Simulation summary

Within r²SCAN, Cu2HfIn (Fm-3m, #225) is found to have an elongation of the crystal's equilibrium form of 1, a degree of flatness of the equilibrium particle shape of 1, a weighted surface energy γ̄ (Wulff shape) of 1.632 J/m², an energy of formation of a 5 nm nanocrystal of -0.010 eV/atom and an equilibrium morphology sphericity of 0.97.